Compound & Symmetry & Functional & Result \\
\hline
TaMo2Te2Se4 & P3m1 & r2SCAN+rVV10 & average Bader volume of Ta 15.7 Å3; average Bader volume of Mo 14.2 Å3; average Bader volume of Te 31.0 Å3; average Bader volume of Se 25.8 Å3 \\
barium indium molybdenum oxide Ba2InMoO6 & R-3m & r2SCAN+U & electric field gradient V_zz at In 0.34 ×10²¹ V/m²; EFG asymmetry parameter η at the In site 0.00; modulus of the indium nuclear quadrupole coupling e²Qq/h 6.30 MHz; highest zero-field quadrupole resonance frequency of the In nuclei 1.05 MHz \\